Calculated properties

Calculations on orthorhombic Al<sub>2</sub>AsGaSb<sub>2</sub> (Imm2) with PET-OMat-S (machine-learned potential) yield a lowest optical-branch frequency at the BZ center (negative for an imaginary mode) of 64.32 cm-1.
With GGA-PBEsol, we obtain for GaSc5N6 (P-6m2) a lowest optical-branch frequency at the BZ center (negative for an imaginary mode) of 126.2 cm-1.